Simulation summary

With r²SCAN, we obtain for the (100) facet of Pd2AuIn [No. 139] a work function of 4.55 eV.
Calculations on the (001) facet of GeSi2O6 [No. 5] with r²SCAN yield a surface energy σ of 0.59 J/m².